DFT results

Fe3O4 (space group I41/amd) was studied in HSE03, where its max. atomic spin moment m<sub>s</sub> equals 4.139 μB. In the lab, Fe3O4 (Fd-3m) shows an ordered moment of 4 μB (powder, for Fe, 298 K, A (tetrahedral) site, room temperature uncertain).

Se substituting for S (next to 2 As) in As2S5 (space group Fdd2) (1 in 30) was studied in r²SCAN (remark: doubtful: it includes the strain energy of another functional's geometry), where its substitution energy equals 0.07 eV.

TaIr2Cu (space group P4/mmm) was studied in HSE06, where its density of states N(E) averaged over approximately E<sub>F</sub> ± 0.4 eV equals 0.177 states/eV per atom.

Within OFR2, the (110) W<sub>3</sub>Mo<sub>2</sub>Ge<sub>2</sub>Si<sub>8</sub> surface (space group C2/m) (7.8 Å thick film) (remark: doubtful: it includes the strain energy of another functional's geometry) is found to have a surface energy of 2.39 J m-2.

Within PBEsol, an isolated sheet of MgPSe<sub>3</sub> is found to have an EA of 3.92 eV.

Selenium-site chlorine (Cl<sub>Se</sub>) (site 2 of 4) in Pb<sub>7</sub>Se<sub>4</sub>Te<sub>3</sub> (space group Cm) (1 of 12 replaced) was studied in SevenNet-0 (machine-learned potential), where its substitution energy equals -0.86 eV.

The (110) surface of Y5ScAl4 (space group P4/mmm) (5.0 Å film) was studied in HSE06 (remark: doubtful: it includes the strain energy of another functional's geometry), where its surface energy equals 1.11 J m-2.

The neutral tin vacancy (V<sub>Sn</sub>) (site 2 of 4) in Sn<sub>2</sub>Ge<sub>5</sub> (space group P1) (28-atom simulation cell, Sn-rich chemical potentials) was studied in r2SCAN+SOC (remark: doubtful: it includes the strain energy of another functional's geometry), where its defect formation energy equals 2.62 eV.